Computed values

## orthorhombic GaIn5P5As (Pmm2, #25)
DFT (r2SCAN) results
min. optical phonon freq. at Γ (imag. as negative): 45.83 cm-1
directionally averaged lattice thermal conductivity κL at 300 K: 24.23 W/m·K
lattice thermal conductivity (κxx + κyy + κzz)/3 at 300 K with one isotope per element: 24.41 W/m·K

## orthorhombic PdLa2Si (Amm2, #38)
SevenNet-0 (machine-learned potential) results
min. optical phonon freq. at Γ (imag. as negative): 56.27 cm-1

## orthorhombic Al2GaPAs2 (Immm, #71)
PET-OMat-S (machine-learned potential) results
min. optical phonon freq. at Γ (imag. as negative): 87.83 cm-1

## cubic tungstia (Pm-3m, #221), +4.5% shear deformation between [001] and [110]
DFT-LDA results
min. optical phonon freq. at Γ (imag. as negative): -255.0 cm-1

## VWC (P31m)
DFT (PBEsol) results
min. optical phonon freq. at Γ (imag. as negative): 137.5 cm-1
ρph(300 K) in the ab plane: 36.53 μΩ·cm
phonon-limited resistivity along the c axis at 300 K: 26.35 μΩ·cm
λ: 0.450
electronic mean free path at T = 300 K: 3.814 nm

## Zr2AuC (P63/mmc)
PET-OMAD-S (machine-learned potential) results
min. optical phonon freq. at Γ (imag. as negative): 43.55 cm-1

## GeNb3C3Sn (Pmm2), +1.5% biaxial strain in the (001) plane, other dimensions held
rVV10 results
min. optical phonon freq. at Γ (imag. as negative): 40.70 cm-1

## orthorhombic silicon(IV) oxide (Pnma, #62)
DFT (PBEsol) results
min. optical phonon freq. at Γ (imag. as negative): 96.04 cm-1

## tetragonal SnCr2 (I4/mmm, #139)
hybrid DFT (HSE06) results
min. optical phonon freq. at Γ (imag. as negative): 182.1 cm-1

## rhombohedral Ga2AuLa (R-3m, #166)
DFT (r2SCAN) results
min. optical phonon freq. at Γ (imag. as negative): 72.15 cm-1

## cubic RuV2Ti (F-43m, #216), under 3 GPa pressure
HISS results
min. optical phonon freq. at Γ (imag. as negative): 148.4 cm-1

## orthorhombic CoFeMn2Ba2P4 (C222, #21), under 3 GPa pressure
DFT (PBEsol) results
min. optical phonon freq. at Γ (imag. as negative): 100.9 cm-1

## YCu3Sb2 (P-3m1)
PET-OMAD-S (machine-learned potential) results
min. optical phonon freq. at Γ (imag. as negative): 55.89 cm-1

## Na2SrPbCl6 (R3), +2.25% shear strain between [11-20] and [1-100]
DFT (r2SCAN) results
min. optical phonon freq. at Γ (imag. as negative): 62.53 cm-1
average high-frequency dielectric constant: 2.853
long-wavelength refractive index n∞ averaged over polarisation directions: 1.689

## orthorhombic AlNi2La2 (Immm, #71)
hybrid DFT (HSE06) results
min. optical phonon freq. at Γ (imag. as negative): 89.63 cm-1

## trigonal WNbS3Se (P3m1, #156)
HSE06+D3(BJ) results
min. optical phonon freq. at Γ (imag. as negative): 31.24 cm-1

## tetragonal dialuminum tritelluride (I4_1md, #109)
DFT-LDA results
min. optical phonon freq. at Γ (imag. as negative): 33.29 cm-1

## cubic SrTiO3 (Pm-3m), +3.38% shear strain between [110] and [001]
r2SCAN+D3(BJ)-ATM results
min. optical phonon freq. at Γ (imag. as negative): -96.77 cm-1
average high-frequency dielectric constant: 5.639
long-wavelength refractive index n∞ averaged over polarisation directions: 2.375
experiment: unstrained SrTiO3 (Pm-3m): refractive index 2.409 (single crystal, at 589 nm, Verneuil boule); unstrained SrTiO3 (perovskite, Pm-3m): electronic permittivity 5.2

## orthorhombic PtIrRuV (Pmmm, #47)
DFT (PBEsol) results
min. optical phonon freq. at Γ (imag. as negative): 54.22 cm-1

## monoclinic VNO (P2_1/c, #14)
DFT (r2SCAN) results
min. optical phonon freq. at Γ (imag. as negative): 188.0 cm-1
directionally averaged lattice thermal conductivity κL at 300 K: 21.08 W/m·K
lattice thermal conductivity (κxx + κyy + κzz)/3 at 300 K with one isotope per element: 21.09 W/m·K

## trigonal InSrNaF6 (P312, #149)
hybrid DFT (HSE06) results
min. optical phonon freq. at Γ (imag. as negative): 81.74 cm-1

## Ga4AlN4As (I-4m2)
DFT (r2SCAN) results
min. optical phonon freq. at Γ (imag. as negative): 78.78 cm-1

## monoclinic Ge5Si (P2_1, #4)
PET-OMat-S (machine-learned potential) results
min. optical phonon freq. at Γ (imag. as negative): 57.91 cm-1

## monoclinic Sn2GeSi (C2, #5), -1.2% [100] uniaxial strain
DFT (PBEsol) results
min. optical phonon freq. at Γ (imag. as negative): 49.86 cm-1

## monoclinic AlScCs2Te4 (C2, #5), (001) plane strained biaxially by +3%, remaining dimensions unchanged
DFT (r2SCAN) results
min. optical phonon freq. at Γ (imag. as negative): 17.37 cm-1
average high-frequency dielectric constant: 4.076
long-wavelength refractive index n∞ averaged over polarisation directions: 2.019

## triclinic GaAuSe2 (P1, #1), using the AuGaTe2 cell parameters
HSE06+D3(BJ) results
min. optical phonon freq. at Γ (imag. as negative): 49.53 cm-1

## Sr3Ag2Mg2P4 (P-3m1), +2% biaxial strain in the (10-10) plane
DFT (PBEsol) results
min. optical phonon freq. at Γ (imag. as negative): 52.20 cm-1

## tetragonal GaAlIn2Se4 (I-42m, #121)
PET-MAD-S 1.6 (machine-learned potential) results
min. optical phonon freq. at Γ (imag. as negative): -37.60 cm-1

## cubic GaCuPdTi (F-43m, #216)
DFT (PBEsol) results
min. optical phonon freq. at Γ (imag. as negative): 119.0 cm-1

## orthorhombic Ir3Mg (Imm2, #44)
hybrid DFT (HSE06) results
min. optical phonon freq. at Γ (imag. as negative): 124.3 cm-1

## TiTaCu2 (P-6m2)
hybrid DFT (HSE06) results
min. optical phonon freq. at Γ (imag. as negative): 56.00 cm-1

## LiMg3Ge8 (R-3m)
DFT (PBEsol) results
min. optical phonon freq. at Γ (imag. as negative): 72.36 cm-1